Simulation summary

Formula & Space group & System & Method & Remark & Result \\
\hline
barium molybdate (BaMoO$_4$) & I4$_1$/amd & (100) surface, top layer O, then BaMoO$_2$, from the bulk band edges & r²SCAN & - & electron affinity χ 3.32 eV \\
TaSe3 & P21/m & (100) surface, ending in half a plane of Se over half a plane of Se and Ta & r²SCAN+rVV10 & - & tensile surface stress τ averaged over in-plane directions 0.4 N/m \\
TmNiGe & Pnma & (100) surface, ending in Tm over NiGe & r²SCAN & - & tensile surface stress τ averaged over in-plane directions 1.3 N/m \\
Sr$_4$RhO$_6$ & R$\bar{3}$c & neutral oxygen vacancy, O-rich & r²SCAN & - & formation energy 3.47 eV \\
Sc5Ag4Si6 & Immm & (011) surface, ending in Si over Sc & r²SCAN & - & work function 3.36 eV \\
Na$_5$Pr$_4$Si$_4$O$_{16}$F & I$\bar{4}$ & phosphorus-on-silicon substitution & r²SCAN with HSE06 band edges & 4f levels left out & trap level E$_t$ − E$_v$ (+/−) 5.24 eV; trap depth E$_c$ − E$_t$ (+/−) 1.00 eV \\
antiperovskite Mg$_3$BiN & - & carbon-on-bismuth substitution & r²SCAN with HSE06 band edges & - & trap level E$_t$ − E$_v$ (+/0) 0.10 eV; trap depth E$_c$ − E$_t$ (+/0) 1.16 eV; trap level E$_t$ − E$_v$ (0/−) 0.45 eV; trap depth E$_c$ − E$_t$ (0/−) 0.81 eV \\
wurtzite-stannite Cu2ZnGeS4 & Pmn21 & Ge vacancy & r²SCAN with HSE06 band edges & - & trap level E$_t$ − E$_v$ (2+/+) 0.17 eV; trap depth E$_c$ − E$_t$ (2+/+) 1.60 eV; trap level E$_t$ − E$_v$ (2−/3−) 1.72 eV; trap depth E$_c$ − E$_t$ (2−/3−) 0.05 eV \\